## cubic scandia in Ia-3, interstitial boron diffusion, path: the lowest for long-range travel, charge +3
DFT-r2SCAN results
remark: a rival form or path lies close; not checked against measurements
lowest principal value of the elastic dipole difference, saddle point minus orientation-averaged ground state (positive = expansive): -11.3 eV
intermediate principal component of the activation elastic dipole, saddle point minus orientation-averaged ground state (positive if it expands the crystal): 1.4 eV
maximum eigenvalue of the elastic dipole difference P_saddle − ⟨P_gs⟩, with ⟨ ⟩ the average over orientations (positive = expansive): 1.9 eV

## wurtzite aluminum nitride in P63mc, interstitial helium diffusion, path: the lowest for long-range travel along one line, charge 0
DFT-HSE06 results
remark: not checked against measurements
lowest principal value of the elastic dipole difference, saddle point minus orientation-averaged ground state (positive = expansive): -2.7 eV
intermediate principal component of the activation elastic dipole, saddle point minus orientation-averaged ground state (positive if it expands the crystal): 5.8 eV
maximum eigenvalue of the elastic dipole difference P_saddle − ⟨P_gs⟩, with ⟨ ⟩ the average over orientations (positive = expansive): 5.8 eV

## magnesium oxide in Fm-3m, interstitial hydrogen diffusion, path: the lowest for long-range travel, charge +1
DFT-PBEsol results
remark: a rival form or path lies close; not checked against measurements
lowest principal value of the elastic dipole difference, saddle point minus orientation-averaged ground state (positive = expansive): -5.9 eV
intermediate principal component of the activation elastic dipole, saddle point minus orientation-averaged ground state (positive if it expands the crystal): -2.3 eV
maximum eigenvalue of the elastic dipole difference P_saddle − ⟨P_gs⟩, with ⟨ ⟩ the average over orientations (positive = expansive): 7.1 eV

## CuAu-I ordered InGaAs2, vacancy-mediated phosphorus diffusion on the arsenic sublattice, an ordered alloy, path: the lowest for long-range travel within one plane, charge +1
DFT-r2SCAN results
remark: a rival form or path lies close; not checked against measurements
lowest principal value of the elastic dipole difference, saddle point minus orientation-averaged ground state (positive = expansive): 0.3 eV
intermediate principal component of the activation elastic dipole, saddle point minus orientation-averaged ground state (positive if it expands the crystal): 1.4 eV
maximum eigenvalue of the elastic dipole difference P_saddle − ⟨P_gs⟩, with ⟨ ⟩ the average over orientations (positive = expansive): 14.2 eV

## hcp titanium, titanium vacancy hopping, path: a nearest-neighbour hop in the basal plane
DFT-r2SCAN results
remark: a loosely converged saddle; the same calculation in PBEsol missed its lab check
lowest principal value of the elastic dipole difference, saddle point minus orientation-averaged ground state (positive = expansive): -6.9 eV
intermediate principal component of the activation elastic dipole, saddle point minus orientation-averaged ground state (positive if it expands the crystal): 0.4 eV
maximum eigenvalue of the elastic dipole difference P_saddle − ⟨P_gs⟩, with ⟨ ⟩ the average over orientations (positive = expansive): 6.0 eV

## diamond cubic Si in Fd-3m, Pd migration by the interstitial mechanism, path: the lowest for long-range travel, charge 0
DFT-HSE06 results
remark: the same calculation in r2SCAN missed its lab check
lowest principal value of the elastic dipole difference, saddle point minus orientation-averaged ground state (positive = expansive): 1.1 eV
intermediate principal component of the activation elastic dipole, saddle point minus orientation-averaged ground state (positive if it expands the crystal): 3.8 eV
maximum eigenvalue of the elastic dipole difference P_saddle − ⟨P_gs⟩, with ⟨ ⟩ the average over orientations (positive = expansive): 3.8 eV

## hcp ruthenium, vacancy-mediated niobium diffusion on the ruthenium sublattice, path: the lowest for long-range travel
RPBE results
remark: a rival form or path lies close; the same calculation in PBEsol missed its lab check
lowest principal value of the elastic dipole difference, saddle point minus orientation-averaged ground state (positive = expansive): 0.7 eV
intermediate principal component of the activation elastic dipole, saddle point minus orientation-averaged ground state (positive if it expands the crystal): 6.2 eV
maximum eigenvalue of the elastic dipole difference P_saddle − ⟨P_gs⟩, with ⟨ ⟩ the average over orientations (positive = expansive): 10.1 eV

## 4H-silicon carbide, vacancy-mediated boron diffusion on the silicon sublattice, path: the lowest for long-range travel within one plane, charge 0
DFT-r2SCAN results
remark: a rival form or path lies close; the supercell may bias an open shell's anisotropy; not checked against measurements
lowest principal value of the elastic dipole difference, saddle point minus orientation-averaged ground state (positive = expansive): 1.7 eV
intermediate principal component of the activation elastic dipole, saddle point minus orientation-averaged ground state (positive if it expands the crystal): 26.4 eV
maximum eigenvalue of the elastic dipole difference P_saddle − ⟨P_gs⟩, with ⟨ ⟩ the average over orientations (positive = expansive): 31.0 eV

## B31 nickel monosilicide, vacancy-mediated silver diffusion on the nickel sublattice, path: the lowest for long-range travel
RPBE results
remark: a rival form or path lies close; not checked against measurements
lowest principal value of the elastic dipole difference, saddle point minus orientation-averaged ground state (positive = expansive): 2.0 eV
intermediate principal component of the activation elastic dipole, saddle point minus orientation-averaged ground state (positive if it expands the crystal): 5.7 eV
maximum eigenvalue of the elastic dipole difference P_saddle − ⟨P_gs⟩, with ⟨ ⟩ the average over orientations (positive = expansive): 7.7 eV

## A-type lanthana, interstitial hydrogen diffusion, path: the lowest for long-range travel within one plane, charge +1
DFT-HSE06 results
remark: a rival form or path lies close; not checked against measurements
lowest principal value of the elastic dipole difference, saddle point minus orientation-averaged ground state (positive = expansive): -8.0 eV
intermediate principal component of the activation elastic dipole, saddle point minus orientation-averaged ground state (positive if it expands the crystal): -4.1 eV
maximum eigenvalue of the elastic dipole difference P_saddle − ⟨P_gs⟩, with ⟨ ⟩ the average over orientations (positive = expansive): 3.7 eV

## zincblende gallium arsenide, interstitial chlorine diffusion, path: the lowest for long-range travel, charge +1
DFT-r2SCAN results
remark: a rival form or path lies close; this method missed its lab check
lowest principal value of the elastic dipole difference, saddle point minus orientation-averaged ground state (positive = expansive): -0.4 eV
intermediate principal component of the activation elastic dipole, saddle point minus orientation-averaged ground state (positive if it expands the crystal): 0.0 eV
maximum eigenvalue of the elastic dipole difference P_saddle − ⟨P_gs⟩, with ⟨ ⟩ the average over orientations (positive = expansive): 5.9 eV

## body-centered cubic tungsten, vacancy-mediated magnesium diffusion on the tungsten sublattice, path: the lowest for long-range travel
DFT-r2SCAN results
remark: the same calculation in PBEsol missed its lab check
lowest principal value of the elastic dipole difference, saddle point minus orientation-averaged ground state (positive = expansive): -3.4 eV
intermediate principal component of the activation elastic dipole, saddle point minus orientation-averaged ground state (positive if it expands the crystal): 2.8 eV
maximum eigenvalue of the elastic dipole difference P_saddle − ⟨P_gs⟩, with ⟨ ⟩ the average over orientations (positive = expansive): 5.9 eV